Computed values

We ran DFT (r2SCAN) on Sn2Ge2SSe3 [#139] (at 4 GPa) and found that its length of lattice vector a is 5.658 Å, its length of lattice vector c is 11.36 Å, its ρ is 5.951 g/cm^3, its average nearest-neighbor distance is 2.806 Å, its shortest S–neighbor distance in the first coordination shell is 2.768 Å and its longest S–X distance (X = first-shell neighbor) is 2.829 Å.